Computed values

rock-salt aluminum arsenide (001) in Fm-3m, no. 225, 7.9-Å-thick slab by DFT-PBE (remark: doubtful: it includes the strain energy of another functional's geometry) => surface energy 0.5 J/m2
GaInSe3 (11-20) in R3c, no. 161, 6.8-Å-thick slab by PET-OMat-S (machine-learned potential) => surface energy 0.1 J/m2
Al2N3Y (100) in P21/m, no. 11, 16.7-Å-thick slab by DFT-PBE (remark: doubtful: it includes the strain energy of another functional's geometry) => surface energy 2.8 J/m2
ordered Mg0.6Zn0.4O (010) in Immm, no. 71, 8.6-Å-thick slab by rigid-ion Morse (force field) => surface energy 1.1 J/m2